formula & space group & functional & DOS within ~0.4 eV of E$_{F}$ [states/eV per atom] & mixing energy relative to Sc$_{2}$Al$_{3}$Ge$_{2}$ and Sc$_{2}$Al$_{3}$Si$_{2}$ in the C2/m structure [meV per atom] \\
\hline
Al$_{3}$Sc$_{2}$SiGe & Cm, No. 8 & DFT-HSE06 & 0.253 & 3.156 \\